single Ir atom on freestanding pristine monolayer WS₂ in the 1H phase | HSE06+rVV10 on r²SCAN+rVV10 geometries (remark: not checked against measurements) | barrier to pass through the sheet from where it lands 3.54 eV
one K atom on free-standing monolayer 1H-MoSe2 with O in place of one Se of the upper face | HSE06+rVV10 on r²SCAN+rVV10 geometries (remark: not checked against measurements) | barrier to pass through the sheet from where it lands (from above) 7.09 eV | barrier to pass through the sheet from where it lands (from below) 6.52 eV